DFT results

ZnMoO4 (space group P2/c), Sb substituting for Mo, 1 in 4 by SOGGA11 => theoretical maximum bandgap in the neighbourhood of the Fermi energy 2.314 eV, theoretical HOMO-LUMO gap 0.000 eV [experiment: undoped ZnMoO4 (wolframite, P2/c): band gap = 3.22 eV]